DFT results

[HSE06@PBE] Ge3Si3N8 (Pm), +2% biaxial strain in the (010) plane: computed minimum direct energy gap = 4.387 eV
[DFT-PBE] Pb₂Si₃C₅ (P3m1, #156): computed minimum direct energy gap = 0.272 eV
[GW (G₀W₀@PBE)] BAlNP (R3m, #160), under biaxial strain of +2% in the (0001) plane: computed minimum direct energy gap = 2.691 eV
[DFT-PBEsol] periclase (MgO), uniaxial strain ∥ [111]: +3%: computed minimum direct energy gap = 4.335 eV [lab value: unstrained MgO (NaCl type, Fm-3m): band gap 8.0 eV]
[HSE06@PBE] TlGeI3 (P21/m): computed minimum direct energy gap = 2.716 eV
[DFT-HSE06] GaNaTe₂ (I4/mcm, #140): computed minimum direct energy gap = 0.973 eV
[DFT-PBE] PbCsI₃ (Pm-3m, #221), keeping the CsPbBr₃ lattice: computed minimum direct energy gap = 0.722 eV
[GW (G₀W₀@PBE)] Si₂CO₆ (C2, #5): computed minimum direct energy gap = 9.048 eV
[HSE06@PBE] Ta₂Zn₂O₇ (Fd-3m, #227): computed minimum direct energy gap = 3.468 eV
[PBE0@PBE] AlGaIn₂N₄ (P3m1, #156), uniaxial strain ∥ [0001]: +1.2%: computed minimum direct energy gap = 2.002 eV
[DFT-r2SCAN] TiSnY₂O₆ (R32, #155): computed minimum direct energy gap = 1.085 eV
[optB88-vdW] rock-salt PbTe (Fm-3m): computed minimum direct energy gap = 0.916 eV [lab value: smallest direct gap 0.32 eV (rocksalt, 300 K)]